First-principles data

Crystal & Space group & Case & Method & Result \\
\hline
chromium ruthenium oxide (CrRuO4) & Cmmm & - & r2SCANh & E_form -1.67 eV per atom \\
Pd3Ge2O5 & P2/c & - & DFT (r2SCAN) & E_form -1.13 eV per atom \\
cesium arsenide (Cs3As7) & F-43m & (100) slab & DFT (r2SCAN) & ionization potential 3.61 eV \\
Y2ScO3N & R3m & - & DFT (r2SCAN) & density 4.58 g/cm³; energy relative to competing phases 153 meV atom⁻¹; crystal binding energy relative to isolated atoms 6.89 eV per atom \\